Simulation summary

Within mBEEF, monoclinic In$_{4}$BaSb$_{2}$ (space group C2/m, monoclinic) (remark: doubtful: it includes the strain energy of another functional's geometry) is found to have a formation energy of -0.3 eV per atom.
Within mBEEF, PbCd2SnSe4 (space group Pmmm) is found to have a formation energy of -0.4 eV per atom.
Within vdW-DF2, orthorhombic AlWSe$_{4}$ (space group Pmmm, orthorhombic) (remark: doubtful: it includes the strain energy of another functional's geometry) is found to have a formation energy of -0.2 eV per atom.
Within LDA, trigonal Sn$_{3}$SeTe$_{2}$ (space group P$\bar{3}$m1, trigonal) (P3m1 site ordering, fraction of unlike pairs = 17%) (remark: doubtful: it includes the strain energy of another functional's geometry) is found to have a formation energy of -0.3 eV per atom.
Within LDA, Zr2V2Ge3 (space group C2/m) (remark: doubtful: it includes the strain energy of another functional's geometry) is found to have a formation energy of -0.4 eV per atom.
CaCuBi (space group P4/nmm) was studied in r2SCAN, where its formation energy equals -0.5 eV per atom.
Within PBEsol+D3(BJ), orthorhombic MgCaSr$_{2}$Cl$_{8}$ (space group Cmmm, orthorhombic) (remark: doubtful: it includes the strain energy of another functional's geometry) is found to have a formation energy of -2.5 eV per atom.
Within RPA@r2SCAN, IrTeBr (space group P3m1) is found to have a formation energy of -0.3 eV per atom.
BaCaMn4Bi4 (space group Pm) was studied in PET-OMat-S (machine-learned potential) (remark: not the ground state), where its formation energy equals -0.1 eV per atom.
orthorhombic FeYO$_{3}$ (space group Imma, orthorhombic) was studied in BEEF-vdW (remark: doubtful: it includes the strain energy of another functional's geometry), where its formation energy equals -2.4 eV per atom.
Within PET-MAD-S 1.6 (machine-learned potential), Cs4Rb2SbP (space group P-6m2) is found to have a formation energy of -0.4 eV per atom.
rhombohedral Hg$_{2}$Mg$_{2}$S$_{3}$Te (space group R3m, rhombohedral) was studied in r2SCAN, where its formation energy equals -0.7 eV per atom.